Simulation summary

compound	space group	system	method	remark	result
non-crystalline In–Ga–Zn oxide with [In]:[Ga]:[Zn] = 3:1:2	-	O atom (bonded to 3 In and 1 Zn; 3.35 Å from the defect) (the higher in shift of 2 such) at interstitial H (charge -1; as a hydroxyl; nearest metals Zn at 2.4 Å, Zn at 2.4 Å, Zn at 2.5 Å, In at 2.8 Å and In at 2.9 Å)	r2SCAN meta-GGA	not checked against measurements; a learned potential made the glass; metals trap two of the electrons, and in HSE06 such forms are almost never as stable as charge +1; without the cell's charged background, about 0.2 eV higher per unit of positive charge; with the core hole its sign may differ	initial-state O 1s binding-energy shift (relative to its element's mean in the defect-free film) -0.11 eV; initial-state O 1s binding-energy shift (relative to the same atom without the defect) -0.04 eV
aqueous [Ru(C$_{6}$H$_{5}$O$_{2}$)(H$_{2}$O)$_{4}$]²⁺ ion	-	octahedral, doublet, ligand bound by 1 phenolic O and 1 phenolic OH, protonated at coordinated phenolic O; ligand, in any protonation state: catecholate	B3LYP-D4/C-PCM with 12 explicit outer waters	-	mean bond length from Ru to the ligand's phenolic O 1.966 Å; mean bond length from Ru to the ligand's phenolic OH 2.071 Å; mean bond length from Ru to water 2.072 Å; number of hydrogen bonds donated to the outer waters 9; number of hydrogen bonds accepted from the outer waters 2
PtSi (platinum silicide)	Pnma	off-center H on Si's site	r²SCAN + defect scattering theory	not checked against measurements; the crystal distorts easily, so it may depend on the cell	residual resistivity in the dilute limit (averaged over directions) 14.2 μΩ cm per at.%
first transition state in the aqueous cleavage of the In-N bond of [In(OH)3-NH2]⁻ (a cluster model of InN in an alkali) by HF with H3O⁺	-	3 further explicit waters, etchant at 1 mol/L, its parts already together, a path on which the metal first binds the new group; at this point: In-F forms	B3LYP-D4/C-PCM	-	In-N distance (bond to the leaving group) 2.230 Å; magnitude of the imaginary frequency 97 cm-1; In-F distance (forming bond) 2.815 Å; angle between the forming bond and the bond to the leaving group 70 degrees
aqueous cleavage of the Si-Cl bond of Si(OSiH3)(OH)2-Cl (a cluster model of SiO2 with leftover Cl) by water (helped by HF)	-	explicit solvation by 3 further H2O, 1 mol dm⁻³ etchant, by an associative mechanism	LC-ωPBE-D3(BJ)/SMD//B3LYP-D4	this method missed its lab check	Gibbs energy of the reactant complex relative to the separated reactants (25 °C) 23.3 kJ/mol; Gibbs energy of the first transition state relative to the separated reactants (Si-O forms and H transfer, 25 °C) 50.8 kJ/mol; Gibbs energy of the intermediate relative to the separated reactants (adduct, 25 °C) 36.3 kJ/mol; Gibbs energy of the second transition state relative to the separated reactants (Si-Cl breaks and H transfer, 25 °C) 38.9 kJ/mol; Gibbs energy of the product complex relative to the separated reactants (25 °C) -8.2 kJ/mol
intermetallic CaCd$_{2}$	Imma	r2SCAN-relaxed structure, a < b < c	DFT (PBEsol)	-	ballistic conductance per area (across the (001) plane) 0.519 ×10¹⁵ S/m²; ballistic conductance per area (across the (100) plane) 0.491 ×10¹⁵ S/m²; ballistic conductance per area (across the (010) plane) 0.546 ×10¹⁵ S/m²; ballistic conductance per area (across the (110) plane) 0.518 ×10¹⁵ S/m²; ballistic conductance per area (across the (101) plane) 0.515 ×10¹⁵ S/m²; ballistic conductance per area (across the (011) plane) 0.542 ×10¹⁵ S/m²
Σ29(520)[001] STGB in a bicrystal of fcc Au	-	-	r2SCAN meta-GGA	not checked against measurements; may depend on the cell's size	work of separation to the crystal's plain, relaxed faces 1.78 J/m²
reaction HfF$_{4}$(NH$_{3}$)(g) + e⁻ → HfF$_{4}$⁺(g) + NH$_{3}$(g) + 2e⁻	-	-	ωB97M-V//ωB97X-D3(BJ)	not checked against measurements	thermochemical threshold energy at 0 K 15.06 eV
reaction C2* → 2 C* on Si-terminated C54-TiSi2(111)	-	-	rev-vdW-DF2	-	C-C distance in the transition state (breaking bond) 2.11 Å; magnitude of the transition state's imaginary frequency (rigid slab) 272 cm-1; net Bader charge on the adsorbate in the transition state -3.96 e; zero-point correction to the forward barrier -0.03 eV
Si$_{0.5}$Ge$_{0.5}$(100)(2×1) at 1 ML H coverage (one H on each dimer atom)	-	inhibitor layer of aniline (bound by aniline → C6H6N* + H*, opening a bond of the surface), inhibitor coverage 0.8 nm⁻² (molecules), 1.22 nm² cell	r²SCAN+rVV10	this layer may not form	highest occupied level of the slab (relative to vacuum) -5.00 eV; lowest unoccupied level of the slab (relative to vacuum) -3.29 eV
8-layer stack of BN in Ab Bc Ca Ab Bc Ca Ab Bc stacking	-	stacking notation starts at the bottom, capitals mark anions	rev-vdW-DF2 with spin-orbit coupling	not checked against measurements	share of the conduction band minimum on layer 3 from the bottom 0.00 %; share of the conduction band minimum on layer 4 from the bottom 2 %; share of the conduction band minimum on layer 5 from the bottom 7 %; share of the conduction band minimum on layer 6 from the bottom 21 %; share of the conduction band minimum on layer 7 from the bottom 38 %; share of the conduction band minimum on layer 8 from the bottom 32 %
gas-phase dissociative ionization e⁻ + SiMe(OH) → Si(OH)⁺ + CH3 + 2 e⁻	-	-	ωB97M-V//ωB97X-D3(BJ)	not checked against measurements	thermochemical threshold energy at 0 K 9.65 eV
monoclinic Ga$_{2}$O$_{3}$	-	pair made of interstitial O and interstitial O, q = +2, 3-coordinate O site, point group C1	HSE06 at r²SCAN's lattice	-	mean distance from O to 2 O neighbours (for the other of the defect's two O) 1.392 Å; mean distance from O to 2 O neighbours (for one of the defect's two O) 1.390 Å
AlH(CH$_{3}$)Cl* → Al(CH$_{3}$)Cl* + H* on Al/Co-terminated CoAl(110)	-	-	r²SCAN+rVV10//rev-vdW-DF2	this method puts whole depositions too far uphill; the slab's lower magnetic state isn't used	reaction energy (each species adsorbed separately) -0.24 eV
AlH$_{2}$(N(CH$_{3}$)$_{3}$) adsorbed at the Al-terminated (100) face of RuAl	-	-	rev-vdW-DF2	-	shortest bond from adsorbate Al to surface Ru 2.47 Å; shortest bond from adsorbate Al to surface Al 2.56 Å; shortest bond from adsorbate H to surface Al 1.87 Å; Al-N bond length within the adsorbate 2.07 Å; C-N bond length within the adsorbate 1.49 Å; Al-H bond length within the adsorbate 1.73 Å
an O vacancy near the interface of amorphous Al2O3 on ZnO(11-20)	-	5.5 Å into the ZnO from interface 1, total charge +1, reaction: H in the O vacancy → the vacancy + H on a nearby anion	r2SCAN meta-GGA	one path at one site in one model; the products have a lower arrangement; only H's modes are counted; not checked against measurements	zero-point correction to the forward barrier (with hydrogen) -0.022 eV; zero-point correction to the forward barrier (with deuterium) -0.015 eV; zero-point correction to the reverse barrier (with hydrogen) -0.160 eV; zero-point correction to the reverse barrier (with deuterium) -0.113 eV; zero-point correction to the reaction energy (with hydrogen) 0.138 eV; zero-point correction to the reaction energy (with deuterium) 0.098 eV